Computed values

HO2⁻-mediated Ge–Ge bond oxidation of the Ge model cluster Ge(OH)F2–GeH3 in water (multistep oxidation in 1 M etchant with 3 extra explicit solvent waters) was studied in ωB97M-V/SMD//B3LYP-D4 (remark: this method missed its lab check; B3LYP-D4 and ωB97M-V disagree, so the saddle may be misplaced; probably too high, as this functional overestimates saddles with a long O-O bond; ωB97M-V's barriers for Ge and SiGe are far above those from measured etch rates), where its Gibbs free energy barrier at 25 °C (largest rise from the reactants or any preceding minimum, including off-path minima) equals 89.1 kJ/mol, its log10 of the Eyring rate constant per bond (s⁻¹) at 25 °C and 1 M etchant equals -2.8 and its log_10 of the second-order transition-state theory rate constant per bond in M⁻¹ s⁻¹ (25 °C, dilute limit) equals 4.6.
Si-N bond cleavage in Si(OH)3-N(SiH3)2 (silicon nitride cluster model) by CH3COOH in water (3 extra explicit H2O, [etchant] = 1 M, associative pathway) was studied in r²SCAN-D4/SMD//B3LYP-D4 (remark: this method missed its lab check; ωB97M-V's Si-N barriers are far below those from measured etch rates), where its activation free energy at 25 °C (largest rise from the reactants or any earlier minimum) equals 71.9 kJ/mol and its log10 of the Eyring rate constant per bond (s⁻¹) at 25 °C and 1 M etchant equals 0.2.
aqueous-phase Ti–O bond scission by HF + H3O⁺ in the TiO2 model cluster Ti(OH)3-OTi(OH)3 (pathway with the new ligand coordinating to the metal first, 3 additional explicit waters, preformed etchant complex at 1 mol/L) was studied in PBE0-D3(BJ)/SMD//B3LYP-D4 (remark: this method missed its lab check; rough, as its top isn't a saddle; the metal has fewer neighbors than in many solids, so may react far more easily than its film; the metal may hold too few waters; ωB97M-V's barriers on metals are below measured ones; forms with a further bridge, which can be much lower, were left out), where its activation free energy at 25 °C (largest rise from the reactants or any earlier minimum) equals 54.5 kJ/mol and its log10(k_Eyring/s⁻¹) per bond at 25 °C with 1 mol/L pre-associated etchant equals 3.3.
the aqueous cleavage of the Si-Si bond of SiH2(OH)-SiH3 (a cluster model of silicon) by water (helped by NH3) (3 further explicit waters, etchant at 1 mol/L, associative path) was studied in ωB97M-V/C-PCM//B3LYP-D4 (remark: this method missed its lab check), where its activation free energy at 25 °C (largest rise from the reactants or any earlier minimum) equals 52.6 kJ/mol and its log10 of the Eyring rate constant per bond (s⁻¹) at 25 °C and 1 M etchant equals 3.6.
aqueous-phase Si–O bond scission by H3PO4 + H3O⁺ in the SiO2 model cluster Si(OH)3-OSiH3 (associative mechanism, not the lowest pathway located, 3 additional explicit waters, preformed etchant complex at 1 mol/L) was studied in LC-ωPBE-D3(BJ)/SMD//B3LYP-D4 (remark: this method missed its lab check), where its activation free energy at 25 °C (largest rise from the reactants or any earlier minimum) equals 80.2 kJ/mol.
Within LC-ωPBE-D3(BJ)/SMD//B3LYP-D4, Si nitride Si-N bond cleavage by HF2⁻ (Si(NH2)3-NH2 cluster, aqueous phase) (6 additional explicit water molecules, 1 M etchant, associative pathway, not the lowest path found) (remark: this method missed its lab check; ωB97M-V's Si-N barriers are far below those from measured etch rates) is found to have an activation free energy at 25 °C (largest rise from the reactants or any earlier minimum) of 28.8 kJ/mol.
Within ωB97M-V/SMD//B3LYP-D4, the oxidation of the In–As bond in the InAs cluster model In(OH)2(H2O)-AsH2 by H2O2 in aqueous solution (multistep oxidation in 1 M etchant with 6 extra explicit solvent waters) (remark: this method missed its lab check; probably too high, as this functional overestimates saddles with a long O-O bond; the metal has fewer neighbors than in many solids, so may react far more easily than its film; the metal may hold too few waters; ωB97M-V's barriers on metals are below measured ones) is found to have an activation free energy at 25 °C (largest rise from the reactants or any earlier minimum) of 122.4 kJ/mol and a log10 of the Eyring rate constant per bond (s⁻¹) at 25 °C and 1 M etchant of -8.7.
the Si–Si oxidation reaction between the ClO⁻ anion and the Si(SiH3)2F–SiH3 molecular cluster model of silicon in water (alternative path (not the lowest found) via multi-step oxidation, 3 extra explicit waters, 1 M etchant) was studied in LC-ωPBE-D3(BJ)/SMD//B3LYP-D4 (remark: this method missed its lab check; rough, as a constrained structure stands in for a saddle; only the oxidant's O transfer was searched, and its Cl transfer may be much faster), where its activation free energy at 25 °C (largest rise from the reactants or any earlier minimum) equals 56.3 kJ/mol.